RPBE//rev-vdW-DF2 predicts that the dissociation of adsorbed CH3CH2CCHCCHCH into adsorbed CH3CHCCHCCHCH and H on the Co/Si-terminated CoSi2(110) surface (remark: not checked against measurements) has a reaction energy (each species adsorbed separately) of 0.18 eV.
RPBE//r²SCAN+rVV10 predicts that the reaction Si-H* + Ta(NtBu)(NEt2)3 → Si-Ta(NtBu)(NEt2)2* + HNEt2 (ligand exchange on a hydrogen-ended surface) on Si(100)-(2×1), with one H on each dimer atom (1.18 nm² cell) (remark: not checked against measurements; crowded by its periodic images) has an activation barrier (from the adsorbed state) of 1.02 eV, a transition-state energy (relative to the separated reactants) of 1.55 eV and a reverse barrier (from the adsorbed products) of -0.40 eV.
r²SCAN+rVV10 gives a C atom (in C3H9Si; bonded to 3 H and Si; C-Si 1.87 Å) of reacted SiMe3Cl (split into C3H9Si (on O) and Cl (on Zr)) on fluorinated (001) surface of monoclinic ZrO2 with a bridging F coverage of 7.5 nm⁻² (coverage = 0.93/nm2) (remark: other products may be lower) a shortest bond length C-H of 1.09 Å, a longest bond length C-H of 1.10 Å and a height above the adsorbate-free surface's top heavy atom of 1.5 Å.
HSE gives a vacant O site near the interface of the ZrO2/SiO2 stack on the (001) face of Si (d = 0.1 Å on the amorphous ZrO2 side of interface 3 (second SiO2/ZrO2 interface), bonded to 1 Si and 2 Zr) (remark: one site in one model; a lower structure may be missing; this method missed its lab check) a transition level above valence band of Si (+2/0) of 0.19 eV, a transition level below conduction band of Si (+2/0) of 0.94 eV, a transition level above valence band of amorphous ZrO2 (+2/0) of 3.48 eV, a transition level below conduction band of amorphous ZrO2 (+2/0) of 1.58 eV, a transition level above valence band of amorphous SiO2 (+2/0) of 4.04 eV and a transition level below conduction band of amorphous SiO2 (+2/0) of 3.44 eV.
optB86b-vdW on r²SCAN geometries gives the point defect Ni_Hf in HfB2 (P6/mmm) (Δμ_i ≤ 0 and vacancy E_f ≥ 0 as the only bounds on the rich limits, no limits from other compounds) (remark: not checked against measurements; may not be converged with the cell's size) a solution energy (Hf-rich, Ni from bulk Ni) of 4.36 eV and a solution energy (B-rich, Ni from bulk Ni) of 1.24 eV.
r²SCAN-D4/SMD//B3LYP-D4 predicts that the aqueous cleavage of the Si-Si bond of Si(OH)3-SiH(SiH3)2 (a cluster model of silicon) by HF (3 further explicit waters, etchant at 1 mol/L, associative path) (remark: this method missed its lab check; in ωB97M-V/SMD it lies below a neighboring minimum, so is no barrier from that side) has a Gibbs energy of the third transition state relative to the separated reactants (H transfer, 25 °C) of 20.0 kJ/mol.
rev-vdW-DF2//r²SCAN+rVV10 predicts that the reaction ZrCp(NMe2)3 → Zr(C5H5)(NMe2)2* + NMe2* (dissociative adsorption) on bare α-quartz SiO2(0001), closed by siloxane bridges (1.44 nm² cell) (remark: r2SCAN+rVV10 missed its lab check on barriers; may be largely strain; the saddle may be that of another motion) has an activation barrier (from the adsorbed state) of 2.80 eV, a transition-state energy (relative to the separated reactants) of 2.17 eV and an overall barrier (largest rise from any state to a later one) of 2.80 eV.
rev-vdW-DF2 predicts that the cleavage of CH3CH(CH3)N* into CH3C(CH3)N* and H* on the Al/Cu-terminated (101) surface of θ-phase CuAl2 (remark: this method missed its lab check) has an activation barrier from the adsorbed reactant of 1.33 eV.
HSE06 (relaxed in HSE06) gives Cl on O's site in amorphous Ga-Zn oxide (Ga:Zn = 1:5) (at an O site originally bonded to Zn at 1.82 Å, Zn at 2.05 Å, Zn at 2.12 Å, Zn at 2.18 Å) (remark: a learned potential made the glass; not checked against measurements; one site in one model; includes a lasting rearrangement of the glass) a Fermi level, counted upwards from the conduction band minimum, at which the ion takes two electrons and parts into a neutral O vacancy and a distant ion (charge +1) of 0.43 eV.
r²SCAN gives V_O + H near the interface of o-Hf0.5Zr0.5O2(100) on amorphous SiO2 (orthorhombic Hf0.5Zr0.5O2 side, distance to interface 2 = 0.3 Å) (remark: one site in one model; shallow levels aren't counted; the passivant doesn't stay bonded at the defect; a nearby site is lower; a lower state of another sort isn't counted; includes a wider rearrangement of the stack; its depth differs with its charge) a stable charge with the Fermi level at the VBM of orthorhombic Hf0.5Zr0.5O2 of 3 e and a stable charge with the Fermi level at the CBM of orthorhombic Hf0.5Zr0.5O2 of 1 e.
HSE06 on r²SCAN geometries gives a Zn atom (bonded to 5 O; 3.18 Å from the defect) at an O vacancy (charge +2; the missing O was bonded to 2 In and 2 Zn; nearest metals Zn at 2.3 Å, Zn at 2.3 Å, In at 2.7 Å, In at 3.0 Å and Zn at 3.0 Å) in amorphous In-Zn oxide (In:Zn = 1:2) (remark: such values missed their lab check; a learned potential made the glass) a quadrupole coupling C_Q of ⁶⁷Zn of 18.8 MHz.
HISS gives N on O's site in cubic Sc2O3 (Ia-3) (net spin 1 μB at charge +2 and 0 μB at charge +1) (remark: such barriers missed their lab check, and real ones can be far lower) a classical capture barrier from the configuration-coordinate curves (electron capture at charge +2) of 1.78 eV, a Marcus capture barrier (electron capture at charge +2) of 1.36 eV, a classical capture barrier from the configuration-coordinate curves (hole capture at charge +1) of 0.19 eV and a Marcus capture barrier (hole capture at charge +1) of 0.19 eV.
vdW-DF2 predicts that hexafluorobutadiene on a clean Cu(100) surface (associative (non-dissociative) adsorption at 0.99 nm⁻²) (remark: the same calculation in r2SCAN+rVV10 missed its lab check) has an adsorption energy (negative if bound) of -0.33 eV.
optB86b-vdW on r²SCAN geometries gives vacancy-mediated Nb diffusion in ScAl (Pm-3m) (Sc sublattice, paired with V_Sc, rich limits at the elemental references or the onset of spontaneous vacancy formation, other compounds not considered) (remark: the same calculation in r2SCAN missed its lab check; the whole cell distorts, so it may depend on the cell's size; diffusion in real samples may be far faster) an activation energy of diffusion with equilibrium vacancies (Sc-rich) of 2.65 eV and an activation energy of diffusion with equilibrium vacancies (Al-rich) of 1.70 eV.
r²SCAN predicts that an O atom (bonded to 1 Ga and 2 Zn; 3.72 Å from the defect) at interstitial H (charge +1; as a hydroxyl; nearest metals Ga at 2.4 Å, Ga at 2.5 Å, Zn at 2.8 Å, Zn at 2.8 Å and Ga at 3.0 Å) in amorphous Ga-Zn-O with Ga:Zn = 1:1 (remark: such values missed their lab check; a learned potential made the glass) has a quadrupole coupling C_Q of ¹⁷O of 5.11 MHz and a field-gradient asymmetry η of 0.34.
RPBE predicts that an ordered alloy with Si on 1 of 8 As sites in GaAs (F-43m) (neutral Ga8As7Si cell of symmetry F-43m, in shear on (111) along [11-2], other stresses relaxed) has a true shear stress (at 21% shear strain) of 4.27 GPa, a true shear stress (at 24.5% shear strain) of 4.65 GPa, a true shear stress (at 28% shear strain) of 4.95 GPa, a true shear stress (at 31.5% shear strain) of 5.13 GPa, a true shear stress (at 35% shear strain) of 5.14 GPa and a true shear stress (at 38.5% shear strain) of 4.99 GPa.